Simulation summary

crystal	space group	case	measured	method	remark	result
InZr$_2$C	P6$_3$/mmc, No. 194	$\mathrm{Mg_{In}}$, (0001) biaxial strain ε$_∥$ = -3% (ordered-cell indexing), 12.5% Mg	-	PBEsol	-	electronic density of states near the Fermi level (within about 0.4 eV) 0.464 states/eV per atom
HfSiO$_4$(100) surface	Pmn2$_1$, No. 31	d$_{slab}$ = 4.5 Å	-	revPBE	-	ionisation energy 6.16 eV
In$_2$SeS	Pmn2$_1$, No. 31	-	-	BLYP+D3	-	hole effective mass (harmonic mean over directions) 0.678 m_0
cubic ZrN(001) surface	-	d$_{slab}$ = 6.8 Å	ZrN (Fm-3m): work function = 3.9 eV	optB88-vdW	-	vacuum work function 2.27 eV
C49 TiSi2	Cmcm	(001) surface, 8.9 Å film	-	PBE	-	mean nearest-neighbor separation 2.479 angstrom; slab thickness between the outermost nuclei 7.402 angstrom; shortest interatomic distance d$_{min}$ 2.371 angstrom
L12 Fe3Pd	Pm-3m	neutral N interstitial, 32-atom cell, Pd-rich	-	PET-OMat-S (machine-learned potential)	-	formation energy E$_f$ -0.75 eV
NiO$_8$Cl$_2$	R-3, No. 148	2D sheet, N = 2 layers	-	rev-vdW-DF2	-	cleavage energy E$_{cl}$ 0.14 J/m2
GaIn$_2$AlO$_6$	R3, No. 146	-	-	PBEsol	-	bulk modulus B 195 GPa
Ru$_4$Nb$_3$Ta	-	slab cut parallel to the (010) plane, ~12 Å thick, indexed on the ordered crystal's axes	-	PBE	-	electronic density of states near the Fermi level (within about 0.2 eV) 0.871 states/eV per atom
MgZnSSe	P3m1	(11-20) surface, 6.1 Å film	-	HSE06@PBE	-	CBM depth below vacuum 3.17 eV
zinc-blende CdS	F-43m	-	electronic permittivity = 5.27 (zincblende)	PBEsol	doubtful	relative permittivity ε$_r$ (electronic contribution, averaged over directions) 6.641
In3PAsSb	Imm2	(100) surface, 4.4 Å film	-	HSE06	-	calculated minimum vertical band gap 1.713 eV